Calculated properties

H-terminated Si(111) (one H per surface Si) after addition of 2.6 HF per nm², recoil ejection of H from the surface, H atom 1.44 Å below the topmost atom, with 1 H-Si bond to the surface, recoil along the outward surface normal, 1.15 nm² cell, 0 K; HSE06 on r2SCAN geometries (remark: the same calculation in r2SCAN missed its lab check on differences between elements' cohesive energies); energy cost of removing a neutral hydrogen atom with all atomic positions fixed 3.62 eV